First-principles data

Within SevenNet-0 (machine-learned potential), InGaS₃ (R3c, rhombohedral) is found to have a volume of 21.5 Å³ per atom.